Simulation summary

Task: estimate the AM05 result for La2Al2Se3S (space group Pm) (remark: doubtful: the cell and its end members may not have kept one structure).
Answer: enthalpy of mixing ΔH_mix from the Pmn21 end members LaAlSe₂ and LaAlS₂ 7.875 meV/atom